Calculated properties

Q: What does r²SCAN give for the 13 O atoms (those within 4 Å of the defect) at interstitial H (charge -1; as H on metal; nearest metals Zn at 1.7 Å, In at 1.9 Å, Zn at 2.7 Å, In at 2.9 Å and Ga at 3.3 Å) in amorphous InGaZnO4 (remark: not checked against measurements; a learned potential made the glass; usually not the lowest form at this charge; includes a lasting rearrangement of the glass; without the cell's charged background, about 0.2 eV higher per unit of positive charge)?
A: The mean initial-state O 1s binding-energy shift (relative to the same atoms without the defect) is -0.14 eV.

Q: What does transition-state theory on ωB97M(2)//PBE0-D3(BJ) give for the gas-phase reaction ZnF2 + H2S → ZnF(SH) + HF (remark: not checked against measurements; the reactants first form a complex; the barrier from the reactants' complex may be much higher)?
A: The log10 of the rate per molecule in s⁻¹ under 100 Pa of the co-reactant (200 °C) is 4.5, the log10 of the rate per molecule in s⁻¹ under 100 Pa of the co-reactant (300 °C) is 4.4 and the log10 of the rate per molecule in s⁻¹ under 100 Pa of the co-reactant (400 °C) is 4.4.

Task: estimate the r2SCAN+rVV10 result for Y in place of Al paired with O in place of N at the 180° domain wall on (10-10) in wurtzite AlN (the zigzag inversion boundary IDB*, charge +1, defect at (0.333, 0.667, 0) and (0.333, 0.667, -0.5) of the non-polar parent's cell, one defect per 93 Å² of wall) (remark: not checked against measurements; uncorrected for its images' field, which can attract the wall).
Answer: binding energy to the wall (positive if they attract) -0.009 eV and size of its energy difference between the two domains 0.393 eV

Task: estimate the r²SCAN result for an In atom (bonded to 5 O; to 6 O without the defect; 2.60 Å from the defect) at an O vacancy holding two H (charge +2; as one H on metal and a hydroxyl; the missing O was bonded to 2 In, 1 Ga and 1 Zn; nearest metals Zn at 1.9 Å, In at 2.2 Å, Ga at 2.4 Å, In at 2.6 Å and Zn at 3.2 Å) in amorphous In-Ga-Zn-O (In:Ga:Zn = 2:1:2) (remark: not checked against measurements; a learned potential made the glass; without the cell's charged background, about 0.2 eV higher per unit of positive charge; with the core hole its sign may differ).
Answer: initial-state In 1s binding-energy shift (relative to its element's mean in the defect-free film) 0.28 eV and initial-state In 1s binding-energy shift (relative to the same atom without the defect) 0.55 eV

Q: What does transition-state theory on rev-vdW-DF2//r2SCAN+rVV10 give for the reaction O-H* + AlMe3 → O-AlMe2* + CH4 (AlMe3 = trimethylaluminium) at a full inhibitor layer of (dimethylamino)trimethylsilane (bound by SiMe3(NMe2) + H* → SiC3H9* + C2H7N; 2.8 per nm²), less one molecule per cell, on amorphous SiO2 surface with an OH density of 4.1 nm⁻² (1.45 nm² periodic slab, gas held at 10 Pa) (remark: not checked against measurements; one patch of a glass that a learned potential made; the slab has a lower form; with estimated vibrations)?
A: The log10 of the net rate per site in s⁻¹, ignoring competing reactions (150 °C) is -0.7, the log10 of the net rate per site in s⁻¹, ignoring competing reactions (250 °C) is -0.9 and the log10 of the net rate per site in s⁻¹, ignoring competing reactions (350 °C) is -1.1.

Q: What does r2SCAN+rVV10 give for single manganese adatom on suspended monolayer WS2 (1H polytype) without defects (remark: not checked against measurements; assumes that the spin changes freely)?
A: The barrier to pass through the sheet from where it lands is 2.71 eV.

Task: estimate the LDA result for perovskite PbSnO3 (stress-free, space group R3c, pseudocubic axes a ≤ b ≤ c, single domain at 0 K and fixed strain) (remark: not checked against measurements; the cell is polar, so this may be a frozen ferroelectric's response).
Answer: lowest principal static permittivity 44.8, middle principal static permittivity 52.6 and highest principal static permittivity 52.9

Q: What does GGA-PBEsol give for layered hexagonal (held flat) ZnO with Li on 8.33% of the cation sites and In on 8.33% of the cation sites (stress-free, one quasi-random Zn40Li4In4O48 cell) (remark: not checked against measurements)?
A: The energy relative to the wurtzite phase is 77.5 meV per formula unit.

Task: estimate the r²SCAN result for an extra Cu atom in amorphous TiN (relaxed from the largest voids, mean over sites) (remark: not checked against measurements; a learned potential made the glass; the glass settled further at some sites).
Answer: solution energy (against bulk Cu) 1.25 eV

Task: estimate the LDA result for wurtzite AlN with Sc on 16.7% of the cation sites, with the dopants confined to every second basal plane (stress-free, Al40Sc8N48 cell, uniform polarization reversal through the layered hexagonal structure).
Answer: spontaneous polarization (half the charge switched along c) 125.0 μC/cm²

Q: What does transition-state theory on r2SCAN+rVV10 give for bis(tert-butylimido)bis(dimethylamido)molybdenum adsorbed on a full inhibitor layer of acetic acid (bound by AcOH + NH2* → C2H3O2* + NH3; 4.3 per nm²), less one molecule per cell, on amorphous Si3N4 with surface densities of 4.3 NH2 and 4.3 NH per nm² (1.16 nm² periodic slab, gas held at 10 Pa) (remark: not checked against measurements; one patch of a glass that a learned potential made; the slab has a lower form; with estimated vibrations)?
A: The log10 of the equilibrium fractional coverage by the intact molecule, ignoring reactions (250 °C) is -7.2.

Task: estimate the rev-vdW-DF2 result for the band of the rock of CH3 bonded to Ru and Si (mixed with the rock of CH3 bonded to Si; the highest in wavenumber of 3 such; one mode per cell) at the reacting site before the step Cl* + SiMe3* → SiMe3Cl (earlier: SiMe3Cl dissociates at its bond to Cl) on clean Ru(0001) (1.0 nm² supercell) (remark: such values missed their lab check in r2SCAN+rVV10).
Answer: harmonic wavenumber 808 cm-1

Task: estimate the GGA-PBEsol result for polar orthorhombic (Pca21) HfO2 with Lu on 6.25% of the cation sites and Ta on 6.25% of the cation sites (stress-free, one SQS (Hf28Lu2Ta2O64), homogeneous switching, polar layers become spacers and spacers become polar) (remark: not checked against measurements).
Answer: energy of the reversed state relative to the start, with the dopants left in place -1.2 meV per formula unit and spontaneous polarization (half the charge switched along c) 54.3 μC/cm²

Q: What does RPBE ΔSCF on r2SCAN+rVV10 geometries give for an S atom (bonded to 3 Rh of the surface) of reacted H2S (split into S (on Rh) and 2 × H (on Rh)) on clean Rh(111) (coverage 1.01 × 10¹⁴ cm⁻²) (remark: other products may be lower)?
A: The core-level S 2p3/2 binding energy (from the Fermi level, calibrated to one measured line) is 161.75 eV.

Task: estimate the r2SCAN+rVV10 result for the reaction GeH2* → Ge* + H2(g) (elimination from an adsorbed fragment; the group's H leaves with one of its own H atoms) bridging neighbouring atoms of two dimers in one row (Si and Si) on otherwise clean Si(001)-2×1 (2.36 nm² cell) (remark: not checked against measurements; a state with two lone dangling bonds may have a lower, spin-polarized form; includes a rearrangement after desorption).
Answer: desorption energy of the gaseous product -0.64 eV

Task: estimate the HSE result for self-trapped holes (a peroxide at charge +2) in amorphous In-Ga-Zn oxide (In:Ga:Zn = 1:1:2) (on atoms within a few Å of an O site at the top of the valence band, originally bonded to Zn at 1.83 Å, Zn at 1.91 Å, Zn at 1.92 Å, Fermi level at the conduction band minimum, against the perfect film) (remark: a learned potential made the glass; not checked against measurements, and a related check on crystals missed; one site in one model).
Answer: formation energy (charge +2) 3.75 eV

Task: estimate the r2SCAN+rVV10 result for GaN (wurtzite), Er content 25% of cation sites (fully relaxed, single Ga36Er12N48 SQS).
Answer: effective coordination number of Ga 4.0, mean bond length of Ga 1.963 Å, effective coordination number of Er 4.0, mean bond length of Er 2.207 Å, effective coordination number of N 3.7 and mean bond length of N 1.996 Å

Q: What does RPBE ΔSCF on r2SCAN+rVV10 geometries give for a surface Cu atom (bonded to 9 Cu, and to Cl of the adsorbate; level with the adsorbate-free surface's top heavy atom; one of 3 alike) beside adsorbed atomic Cl on clean Cu(111) (coverage 1.14 × 10¹⁴ cm⁻²)?
A: The core-level Cu 2p3/2 binding energy (from the Fermi level, calibrated to one measured line) is 932.57 eV and the core-level Cu 2p3/2 binding-energy shift (relative to the substrate's own line) is -0.24 eV.

Task: estimate the PBEsol ΔSCF on r2SCAN geometries result for an O atom (bonded to 2 Si at 1.60 to 1.61 Å with an angle of 146°; 5.0 Å into the amorphous SiO2 from the electrode's outer plane) in a stack of W(110)/a-SiO2/W(110) stack with 1.8 extra O atoms per nm² (remark: atoms' shifts narrowly missed their lab check; one small model of the interface; the stack has a lower, rebuilt form; the shift's zero is unsure by a few tenths of an eV).
Answer: core-level O 1s binding-energy shift (relative to the mean line 3 to 5.5 Å from the metal in the amorphous SiO2) 0.27 eV, initial-state part of the O 1s shift (relative to the mean line 3 to 5.5 Å from the metal in the amorphous SiO2) 0.01 eV and final-state (screening) part of the O 1s shift (relative to the mean line 3 to 5.5 Å from the metal in the amorphous SiO2) 0.26 eV

Task: estimate the HISS + transition-state theory with a kT/h prefactor result for near-interface V_O, a-Al2O3 on bixbyite In2O3(001) (1.2 Å into the amorphous Al2O3 from interface 1, total charge +2, reaction: H in the O vacancy + H on a nearby anion → the vacancy + H2) (remark: one path at one site in one model; not checked against measurements).
Answer: log10 of the zero-point-corrected reverse rate per second (at 125 °C) 6.6 and log10 of the zero-point-corrected reverse rate per second (at 400 °C) 9.4

Task: estimate the PBE0-D3(BJ)//ωB97X-D3(BJ) result for gaseous HC3N (name: cyanoacetylene) (remark: not checked against measurements).
Answer: anion vertical detachment energy 1.38 eV

Q: What does PBEsol on r2SCAN geometries give for an extra Mo atom in amorphous SiBCN with 8% H (charge 0, mean over cells) (remark: not checked against measurements; the glass is a bond-switching model; the guest binds to a flaw of the glass in some cells; a lower path may be missing)?
A: The barrier to migrate 10 Å from its lowest site is 5.02 eV.

Task: estimate the r2SCAN on r2SCAN+rVV10 geometries result for a Si atom (in C8H11O2Si; bonded to 2 O and C, and to 2 O of the surface) of the adsorbed product of the step O-H* + SiPh(OMe)3 → O-SiPh(OMe)2* + MeOH on hydroxylated monoclinic HfO2(-111) surface (2.3 terminal OH/nm², 2.3 bridging OH/nm²) (coverage 0.76 × 10¹⁴ cm⁻²) (remark: the product may have lower forms).
Answer: Bader charge of Si (ground state) 3.12 e, Bader charge of Si (with the core hole, counting its charge) 2.89 e and adsorbate's gain of Bader electrons with the core hole (which overstates the charge transfer) 0.42

Q: What does PBE0-D3(BJ)//ωB97X-D3(BJ) give for the gas-phase dissociative ionization e⁻ + Si(NH2)(NMe2)2 → Si(NH2)(NMe2) + NMe2⁺ + 2 e⁻ (remark: not checked against measurements; a ground state's spin is unsure; the ion is taken intact, though it has a lower isomer)?
A: The thermochemical threshold energy at 0 K is 10.57 eV.

Task: estimate the HSE06 on r2SCAN+rVV10 geometries result for ZrO2:Nd (12.5 cat%) in the monoclinic P21/c phase with compensating V_O on 3.12% of sites (fully relaxed, single Zr28Nd4O62 SQS) (remark: not checked against measurements; the polar phase is strongly distorted; 4f levels left out).
Answer: highest filled level relative to the polar Pca21 phase's (aligned at the anions) -0.11 eV and lowest empty level relative to the polar Pca21 phase's (aligned at the anions) -0.21 eV

Task: estimate the RPBE//rev-vdW-DF2 result for SiH2Cl2* → SiHCl2* + H* on the Si-terminated C54-TiSi2(111) surface (remark: no saddle, as the path falls straight to the products; the reactant is unbound in this method, so this means little; the top lies below the separated reactants or products).
Answer: energy of the proposed path's top above the adsorbed reactant -0.12 eV

Q: What does LAK on r2SCAN geometries give for an O atom (bonded to 1 In and 2 Ga; 3.21 Å from the defect) at an O vacancy (charge +2; the missing O was bonded to 1 In and 2 Ga; nearest metals Ga at 1.8 Å, Ga at 2.2 Å, In at 2.7 Å, Ga at 3.5 Å and Ga at 3.5 Å) in amorphous indium gallium oxide with an atomic In:Ga ratio of 1:2 (remark: such values missed their lab check; a learned potential made the glass; includes a lasting rearrangement of the glass)?
A: The quadrupole coupling C_Q of ¹⁷O is 5.92 MHz.

Task: estimate the r2SCAN-D4//ωB97X-D3(BJ) result for the reaction TiF2(OH)2(g) → TiF2(OH)(g) + OH(g) (remark: not checked against measurements).
Answer: bond dissociation energy at 0 K 4.72 eV

Q: What does rev-vdW-DF2 give for As_Nb in NbSi2(10-12) (Si-terminated, site depth 3.3 Å) (remark: this method missed its lab check on pure metals; metastable, as a structure with a displaced host atom lies lower)?
A: The substitution energy (As taken from gaseous AsH3 minus 3/2 H2, Nb returned to solid Nb) is 3.03 eV.

Q: What does r2SCAN ΔSCF on r2SCAN+rVV10 geometries give for a surface Si atom (bonded to 4 Co and Si, and to Ti of the adsorbate; 1.5 Å below the adsorbate-free surface's top heavy atom) beside reacted TiCl4 (split into Cl3Ti (on Co and Si) and Cl (on Co and Si)) on uncovered (111) face of CoSi2 with a terminal silicon–cobalt–silicon trilayer (coverage 0.91 × 10¹⁴ cm⁻²) (remark: its lab check passed, but had no case like this; other products may be lower)?
A: The core-level Si 2p3/2 binding energy (from the Fermi level, calibrated to one measured line) is 99.53 eV, the core-level Si 2p3/2 binding-energy shift (relative to the substrate's own line) is 0.14 eV, the initial-state part of the Si 2p3/2 shift (relative to the substrate's own line) is 0.15 eV and the final-state (screening) part of the Si 2p3/2 shift (relative to the substrate's own line) is -0.01 eV.

Q: What does rev-vdW-DF2//r2SCAN+rVV10 give for the reaction In* + 3 F* + 2 SiI4(g) → In vacancy + InFI2(g) + 2 SiFI3(g) at a top In atom (originally bonded to 6 F) on InF3(01-12) facet (surface unit cell of 1.17 nm²) (remark: r2SCAN+rVV10 missed its lab check on which materials etch)?
A: The overall reaction energy per atom removed is 1.37 eV.

Q: What does RPBE give for S_Ni in MnP-type NiSi (space group No. 62) (remark: not checked against measurements)?
A: The relaxation volume is 11.4 Å³, the slope of the formation energy with tensile biaxial strain in the (001) plane is -100 meV/% and the slope of the formation energy with tensile strain under uniaxial stress along [100] is -3 meV/%.